Within r²SCAN, an O atom (bonded to 3 Al at 1.83 to 1.91 Å; 4.1 Å into the amorphous Al2O3 from the electrode's outer plane) in a stack of amorphous Al2O3 MIM capacitor with Pt(111) electrodes (remark: one small model of the interface) is found to have a q_Bader(O) in the ground state of -1.70 e and an electron gain on the core-hole atom in bands within about 1 eV of the Fermi level of 0.00.

Within RPBE on rescaled PBEsol geometries, the (3 3 -1) face of Rh (Fm-3m) (stepped surface with (110) terraces, unreconstructed) (remark: not checked against measurements) is found to have an E_vac − EF of 4.56 eV.

A Pd-for-Cd substitution in wurtzite CdSe (P63mc) was studied in DD-RSH-CAM, where its shortest Pd–Se separation, defect charge +1 equals 2.49 Å, its magnitude of the Pd displacement from its lattice site for defect charge +1 equals 0.02 Å, its shortest Pd–Se separation, defect charge 0 equals 2.53 Å, its magnitude of the Pd displacement from its lattice site for defect charge 0 equals 0.13 Å, its shortest Pd–Se separation, defect charge -1 equals 2.53 Å and its magnitude of the Pd displacement from its lattice site for defect charge -1 equals 0.30 Å.

Pt diffusion by exchange with a vacancy in SiTi (Pnma) (substituting for Ti, with an Ti vacancy partner, cell setting b < c < a) was studied in r²SCAN (remark: not checked against measurements), where its Eb(solute–vacancy), with Eb > 0 for attraction equals 0.58 eV.

Within r2SCAN ΔSCF on r2SCAN+rVV10 geometries, a surface Si atom (bonded to 3 N, and to Cl of the adsorbate; 0.4 Å above the adsorbate-free surface's top heavy atom; Si-N 1.68 to 1.73 Å, Si-adsorbate Cl 2.20 Å) beside reacted ZrCl4 (split into Cl2Zr (on N and Si) and 2 × Cl (on Si)) on bare β-Si3N4 (10-10) surface (θ = 0.76 nm⁻²) (remark: its lab check passed, but had no case like this; other products may be lower) is found to have an EB(Si 2p3/2) (adsorbate-free surface E_vac = 0, calibrated to one experimental line) of 108.60 eV, a ΔBE(Si 2p3/2) vs. the substrate peak of 1.21 eV, an initial-state contribution to the Si 2p3/2 core-level shift relative to the substrate peak of 1.22 eV and a final-state term of ΔEB(Si 2p3/2) relative to the substrate peak of -0.01 eV.

w-Zn0.67Mg0.33O with 4.17% Ge and 4.17% compensating vacancies on the cation sublattice (unstressed single-domain crystal, disorder represented by a single Zn28Mg16Ge2O48 quasirandom cell) was studied in GGA-PBEsol (remark: not checked against measurements), where its e33 equals 1.49 C/m2, its e31 equals -0.53 C/m2, its e15 equals -0.42 C/m2 and its thin-film piezoelectric stress constant e31,f (clamped) equals -1.38 C/m2.

Within r²SCAN, a Te-for-P substitution in zinc-blende AlP is found to have a Bader charge on Te for defect charge state q = +1 of -1.49 e.

a HfS2-supported HfSSe layer (Se-Hf-S upward) in AbC BaC registry (registry given bottom first, anions in caps, strained to a shared lattice constant a) was studied in RPA@PBEsol on r2SCAN+rVV10 geometries (remark: not checked against measurements; sensitive to the layer spacing, which this method didn't relax), where its E − E(AbC AcB) equals 6.39 meV per unit cell.

Within LAK on r2SCAN geometries, MgZnO2 (Pmc2₁) with 12.5% Ce substitution for Mg (2.6×10²¹ cm⁻³) (ordered alloy, neutral dopants in a periodic supercell, undoped r2SCAN lattice parameters, without SOC) (remark: not checked against measurements) is found to have a Ce share of the CB edge of 5.5 % and a CBM exchange splitting ΔEex (minority − majority) of 0.045 eV.

the gas-phase proton-transfer reaction Hf(CH3O)4 + HCOOH → Hf(CH3O)3(HCOO) + CH3OH was studied in CCSD(T)//ωB97X-D3(BJ) (remark: the same calculation in ωB97M-V missed its lab check on transition metals' reaction enthalpies), where its enthalpy of reaction at 298 K equals -36.0 kJ mol⁻¹.

Within harmonic transition-state theory on r2SCAN+rVV10//rev-vdW-DF2, the elementary step (CH3)3CNH2* → (CH3)3CNH* + H* on EtCp-covered Mo(110) (2.3 EtCp nm⁻²) (cell cross-section 1.75 nm^2) (remark: the same calculation in rev-vdW-DF2 missed its lab check on clean surfaces' barriers; may be too fast, as any rise to the separated fragments isn't counted) is found to have a log10 of the forward rate coefficient in s⁻¹ at 200 °C of 6.2, a log10 of the forward rate coefficient in s⁻¹ at 300 °C of 7.3 and a log10 of the forward rate coefficient in s⁻¹ at 400 °C of 8.1.

A C atom (in C9H9O3Ru; bonded to 3 C and Ru; one of 2 alike) of the adsorbed product of the step Ru(dmbd)(CO)3 → C9H9O3Ru* + H* (Ru(dmbd)(CO)3 dissociates at a C-H bond of one of the diene's methyls; dmbd = 2,3-dimethylbutadiene) on Pt(111) with a quarter monolayer of O adsorbed at fcc hollows in a (2×2) pattern (θ = 0.94 nm⁻²) was studied in r2SCAN+rVV10 (remark: the program warned about the relaxation's electronic state; the product may have lower forms), where its lower end of the C–C bond-length range equals 1.43 Å, its max. C-C bond distance equals 1.47 Å, its carbon–ruthenium bond length equals 2.45 Å and its height along the surface normal, measured from the adsorbate-free slab's topmost heavy atom equals 1.9 Å.